DFT results

According to r²SCAN+rVV10, AlN in the flat-layer P6_3/mmc-type hexagonal structure (planarity imposed), with Ca on 8.33% and Zr on 8.33% of cation sites (stress-free, one quasi-random Al40Ca4Zr4N48 cell) has an ECN(Al) of 4.4, an average length of bonds to Al of 1.959 Å, an ECN(Ca) of 4.9, an average length of bonds to Ca of 2.224 Å, an ECN(Zr) of 4.8 and an average length of bonds to Zr of 2.101 Å.
According to r²SCAN, an O atom (bonded to 1 Ga and 3 Zn; 3.14 Å from the defect) at an O vacancy holding one H (charge +1; as H on metal; the missing O was bonded to 1 In, 1 Ga and 1 Zn; nearest metals Zn at 1.9 Å, In at 2.1 Å, Ga at 2.7 Å, Zn at 3.4 Å and Zn at 3.4 Å) in amorphous InGaZnO4 of low density (5.53 g/cm³) (remark: such values missed their lab check; a learned potential made the glass; includes a lasting rearrangement of the glass) has an electric quadrupole coupling constant C_Q of the O-17 nucleus of -2.87 MHz and an asymmetry ηQ of the quadrupole coupling tensor of 0.88.
According to optB88-vdW//rev-vdW-DF2, orthorhombic Ru2Si3 (remark: not checked against measurements) has a Gibbs free energy of formation at 200 °C (harmonic approximation) of -0.506 eV per atom, a Gibbs free energy of formation at 300 °C (harmonic approximation) of -0.506 eV per atom and a Gibbs free energy of formation at 400 °C (harmonic approximation) of -0.506 eV per atom.
According to binary-encounter-Bethe (BEB) theory on Hartree-Fock orbitals with an ωB97M-V threshold, gaseous Mo(tBu)Cl5 (name: (tert-butyl)pentachloromolybdenum) (remark: not checked against measurements; Hartree-Fock's electronic state may differ from DFT's) has a σ_max (total electron-impact ionization) of 29.3 Å² and an electron ionization (EI) cross-section peak energy of 74 eV.
According to r²SCAN+rVV10, H2 adsorbed on a full inhibitor layer of hexamethyldisilazane (bound by SiMe3(NHSiMe3) + H* → SiC3H9* + SiC3H11N; 2.8 per nm²) on OH-terminated amorphous SiO2 (4.1 OH nm⁻²) (1.45 nm² cell) (remark: one patch of a glass that a learned potential made; the slab has a lower form) has a minimum adsorbate–surface H–H distance of 2.63 Å and a net Bader charge on the adsorbed molecule of 0.00 e.
At the harmonic transition-state theory on RPBE//rev-vdW-DF2 level, SiH3OH(ads) → SiH2OH(ads) + H(ads) on the W(110) surface (remark: it probably has a faster way to split) shows a 200 °C forward rate constant, log10(k/s⁻¹) of 12.8, a 300 °C forward rate constant, log10(k/s⁻¹) of 12.9, a 400 °C forward rate constant, log10(k/s⁻¹) of 12.9, a log10(k_rev/s⁻¹) at 300 °C, per site at unit coverages of 9.5 and a common logarithm of the reaction probability per molecule striking the surface from the gas at 300 °C of 0.0.
According to r²SCAN+rVV10, the reaction Mo(C6H6)2 → C12H11Mo* + H* (by C-H scission) at a full inhibitor layer of acetylacetone (enol) (bound by Hacac → C5H7O2* + ½ H2; 3.3 per nm²) on bare Mo(110) (1.54 nm² cell) (remark: a spectator ligand has slipped on or left its metal) has a Bader charge of the reacting Mo atom at the transition state of 0.28 e, a Bader charge of the reacting C atom at the transition state of -0.35 e and a Bader charge of the reacting H atom at the transition state of -0.12 e.
According to transition-state theory on HSE06-D3(BJ)//r²SCAN+rVV10 (no better than guessing on published processes), the initial uptake of dicarbonyl(cyclopentadienyl)(ethyl)ruthenium with no inhibitor on H-Si(100) (2×1, singly terminated dimer atoms) relative to a-SiO2 at a surface OH coverage of 4.1 nm⁻² (precursor at 10 Pa) (remark: r2SCAN+rVV10 missed its lab check on sticking probabilities; first steps on ideal surfaces, not a film's selectivity; one patch of a glass that a learned potential made; the slab has a lower form; this approach missed its lab check on selectivity; uptake on SiO2 is rough) has a decadic logarithm of the rate of uptake on H-terminated Si normalised to that on SiO2 (150 °C) of -13.6, a decadic logarithm of the rate of uptake on H-terminated Si normalised to that on SiO2 (250 °C) of -10.9 and a decadic logarithm of the rate of uptake on H-terminated Si normalised to that on SiO2 (350 °C) of -9.0.
At the r²SCAN level, m-Hf0.5Zr0.5O2 (space group P21/c) with substitutional La at 12.5% and Ge at 6.25% of cation sites plus charge-compensating vacancies at 3.12% of O sites (stress-free, one quasi-random Hf13Zr13La4Ge2O62 cell) (remark: not checked against measurements) shows a total energy relative to the ferroelectric orthorhombic phase (Pca21) of 7.3 meV per formula unit.
According to HSE06, substitutional In on the Hf site complexed with an O vacancy (In_Hf–V_O) in baddeleyite-type HfO2 (on the O site with 3 Hf neighbours at a mean 2.08 Å, net spin 0 μB at charge -1 and 1 μB at charge -2) has a (−/2−) defect level above the top of the valence band of 5.48 eV and a (−/2−) defect level below the bottom of the conduction band of 0.24 eV.
According to r²SCAN-D4//ωB97X-D3(BJ), the CHFCl⁺ + Cl + 2e⁻ channel in electron ionization of gaseous CHFCl2 has an Eth (thermochemical, 0 K) of 11.81 eV.
At the LAK ΔSCF on r²SCAN geometries level, a Zn atom (neighbours O at 1.95, 2.00 and 2.05 Å; H at 1.69 Å; nearest metal Zn at 2.93 Å; 1.69 Å from the defect) at interstitial H (charge -1; as H on metal; nearest metals Zn at 1.7 Å, In at 1.9 Å, Zn at 2.6 Å, Zn at 2.8 Å and Zn at 3.2 Å) in amorphous InZnO_x (In/Zn = 1/3) (remark: not checked against measurements; a learned potential made the glass; usually not the lowest form at this charge; without the cell's charged background, about 0.2 eV higher per unit of positive charge) shows a Zn 2p XPS binding energy shift vs. the mean over Zn atoms in the defect-free film of -0.09 eV.
At the r²SCAN level, YNiIn2 (Cmcm) (r2SCAN structure, axes a < c < b) shows a ρλ along the a axis at constant λ of 14.3 ×10⁻¹⁶ Ω m², a resistivity–mean free path product for transport along b, constant-λ approximation of 22.2 ×10⁻¹⁶ Ω m², a ρ₀λ product along c (constant mean free path approximation) of 24.4 ×10⁻¹⁶ Ω m² and a ρ0λ from the directionally averaged conductivity in the constant-mean-free-path approximation of 19.3 ×10⁻¹⁶ Ω m².
At the r²SCAN-D4//PBE0-D3(BJ) level, the gas-phase reaction GeH3Cl → GeH3 + Cl shows a bond dissociation enthalpy at 298 K of 395.4 kJ/mol.
According to HSE06+D3(BJ), interstitial hydrogen near the interface between amorphous HfO2 and monolayer MoS2 (0.2 Å into the amorphous HfO2 from interface 1, bonded to 1 O at charge +1, bonded to 1 Hf at charge -1) (remark: one site in one model; shallow levels aren't counted) has an equilibrium defect charge for any Fermi-level position within the band gap of monolayer MoS2 of 1 e.
At the TASK on r²SCAN geometries level, 3C-SiC (F-43m) with P on 1.56% of the Si sites (7.6×10²⁰ cm⁻³) (periodic array of neutral dopants, at the undoped r2SCAN lattice, no spin-orbit coupling) (remark: not checked against measurements) shows a theoretical undoped host band gap of 1.990 eV.